[evGW0@PBEsol] trigonal AlPSi in P3m1, uniaxially strained by -1.5% along [0001]: theoretical minimum direct band gap = 2.581 eV
[HSE06 hybrid DFT] Be2PAt in I-42d: theoretical minimum direct band gap = 2.137 eV